Simulation summary

We ran transition-state theory on optB88-vdW//r²SCAN+rVV10 on bis(acetylacetonato)dicarbonylruthenium adsorbed on a full inhibitor layer of butanethiol (bound by BuSH → C4H9S* + ½ H2; 5.6 per nm²), less one molecule per cell, on clean TiN (100) facet (1.78 nm² surface unit cell) (remark: not checked against measurements; its electronic state is in doubt; the reference layer relaxed to a lower form; with estimated vibrations) and found that its log10[k_des,mol (s⁻¹)] at 150 °C is 10.5 and its log10[k_des,mol (s⁻¹)] at 250 °C is 12.1.
When Co(CO)3(NO) adsorbed on a full inhibitor layer of (dimethylamino)trimethylsilane (bound by SiMe3(NMe2) + H* → SiC3H9* + C2H7N; 2.8 per nm²) on amorphous SiO₂ with 4.1 OH per 100 Å² of surface (1.45 nm² surface unit cell) is calculated with transition-state theory on ωB97M-V//r²SCAN+rVV10 (remark: not checked against measurements; its electronic state is in doubt; one patch of a glass that a learned potential made; the slab has a lower form; with estimated vibrations), the log10[k_des,mol (s⁻¹)] at 150 °C is 11.7 and the log10[k_des,mol (s⁻¹)] at 250 °C is 12.7.
We ran transition-state theory on optB88-vdW//r²SCAN+rVV10 on tricarbonyl(trimethylenemethane)ruthenium adsorbed on a full inhibitor layer of (dimethylamino)trimethylsilane (bound by SiMe3(NMe2) → SiC5H14N* + ½ H2; 2.0 per nm²) on bare Cu(100) (1.01 nm² cell) (remark: not checked against measurements; with estimated vibrations) and found that its log10[k_des,mol (s⁻¹)] at 150 °C is 10.1, its log10[k_des,mol (s⁻¹)] at 250 °C is 11.5 and its log10[k_des,mol (s⁻¹)] at 350 °C is 12.5.
When tetrakis(tert-butoxo)hafnium adsorbed on 4H-SiC(0001), with one H on each top Si atom (1.56 nm² cell) is calculated with transition-state theory on rev-vdW-DF2//r²SCAN+rVV10 (remark: not checked against measurements; on the hexagonally stacked one of this polytype's two terraces), the log10[k_des,mol (s⁻¹)] at 150 °C is 12.1.